Simulation summary

r2SCAN-D4//ωB97X-D3(BJ) predicts that gaseous CFCl2I (name: dichlorofluoroiodomethane) (remark: this method's mean absolute error is over its lab check's limit) has an ionization energy without geometry relaxation of 9.73 eV.
CCSD(T)//ωB97X-D3(BJ) gives gaseous SiMe3(NH2) (name: aminotrimethylsilane) (remark: not checked against measurements) an ionization energy without geometry relaxation of 9.38 eV and an adiabatic ionization potential of 8.87 eV.
B2GP-PLYP-D3(BJ)//ωB97X-D3(BJ) predicts that gaseous BBr3(py) (name: tribromo(pyridine)boron) (remark: not checked against measurements) has an ionization energy without geometry relaxation of 9.09 eV, an adiabatic ionization potential of 8.66 eV, a VEA of 0.94 eV, an AEA of 1.37 eV and a vertical detachment energy of the anion of 1.58 eV.
PBE0-D3(BJ)//ωB97X-D3(BJ) predicts that gaseous GeMe(OMe)2 (name: dimethoxo(methyl)germanium) (remark: not checked against measurements) has an ionization energy without geometry relaxation of 7.80 eV, an adiabatic ionization potential of 6.61 eV, a VEA of 1.08 eV, an AEA of 1.89 eV and a vertical detachment energy of the anion of 2.51 eV.
ωB97M-V//ωB97X-D3(BJ) gives gaseous C6F5 (name: pentafluorophenyl radical) (remark: not checked against measurements; spin-contaminated) an ionization energy without geometry relaxation of 10.00 eV.
PBE0-D3(BJ)//ωB97X-D3(BJ) gives gaseous GeMe3(NHtBu) (name: (tert-butylamino)trimethylgermane) (remark: not checked against measurements) an ionization energy without geometry relaxation of 7.84 eV and an adiabatic ionization potential of 7.34 eV.
CCSD(T)//ωB97X-D3(BJ) predicts that gaseous AsH2(OH) (name: hydroxyarsine) (remark: not checked against measurements) has an ionization energy without geometry relaxation of 10.46 eV and an adiabatic ionization potential of 9.45 eV.
CCSD(T)//ωB97X-D3(BJ) gives gaseous RuOF3 (name: trifluorooxoruthenium) (remark: not checked against measurements; a large triples correction) an ionization energy without geometry relaxation of 11.17 eV.